GaCrCl2F [P4/mmm] / r2SCAN+U / main component Vzz of the EFG tensor at F: 11.4 ×10²¹ V/m² / EFG asymmetry (F): 0.01
MgAlCrS4 [Imma] / DFT-r2SCAN / electron effective mass along b: 0.62 mₑ / effective electron mass in the a direction: 0.81 mₑ / electron effective mass along [001]: 1.9 mₑ
SrRuIrSn2 [P4/nmm, no. 129] / DFT-r2SCAN / C_abs/V of a small sphere in water (400–700 nm): 24 μm²/μm³ / C_abs/V of a small sphere in water (700–1350 nm): 5.5 μm²/μm³
SrYPd2In4 [Amm2, no. 38] / DFT-r2SCAN / optical dielectric constant (real part, 633 nm): -1.4 / optical dielectric constant (imaginary part, 633 nm): 19
LaRuIr2Al4 [R-3m] / DFT-r2SCAN / mean net atomic charge of La from Bader analysis: 1.45 e / mean net atomic charge of Ru from Bader analysis: -1.99 e / mean net atomic charge of Ir from Bader analysis: -3.29 e / mean net atomic charge of Al from Bader analysis: 1.78 e
VNi2PdPt [P21/m] / DFT-r2SCAN / density of states at the Fermi level with spin-orbit coupling: 0.72 per eV per atom
Ra2LaCu2CoO7 [Pmmm] / r2SCAN+U / volume: 14.5 A^3/atom
BaSr4Al9 [R-3m, no. 166] / DFT-r2SCAN / C_abs/V of a small sphere in water (400–700 nm): 15 μm²/μm³ / C_abs/V of a small sphere in water (700–1350 nm): 5.9 μm²/μm³